First-principles data

DD-PBE0 on HSE06 geometries run on elemental silicon (Si), S_Si-V_Si complex, charge -1, spin 1/2, about Cs symmetry, nucleus: Si with 4 Si at 2.36 to 2.37 Å, 4.06 Å from the atom with the most spin, mean of 2 alike (remark: sensitive to the k-mesh) finished: spin-up minus spin-down electron count in the atom's Voronoi cell = 0.019 electrons